crystal  symmetry  case  method  density of states N(E) averaged over approximately E<sub>F</sub> ± 0.2 eV [states/eV per atom]  spin polarization P close to the Fermi level [%]  maximum local spin moment [Bohr magnetons]
Pt<sub>4</sub>Co<sub>2</sub>Ge<sub>3</sub>  #38  +1% biaxial strain in the (001) plane  GGA-PBEsol  0.677  -43.44  0.812